Simulation summary

FeMnCsO6 (space group P-31c, #163) by DFT (r2SCAN) (remark: not the ground state) -> net magnetization 0.44 Bohr magnetons per atom
Pd7Fe (space group I4/mmm, #139) by HSEsol -> net magnetization 0.77 Bohr magnetons per atom
Cu5MnSb (space group P4/mmm, #123) by MGGAC -> net magnetization 0.62 Bohr magnetons per atom
Th3P4-type Sm3S4, in the unit cell of La3S4 by DFT-PBEsol -> net magnetization 2.29 Bohr magnetons per atom